Computed values

AM05 run on tetragonal ZrRu₂SiGe (space group I4mm, tetragonal) (remark: doubtful: it includes the strain energy of another functional's geometry) finished: mixing energy relative to ZrRu₂Si₂ and ZrRu₂Ge₂ in the I4/mmm structure = -6.571 meV/atom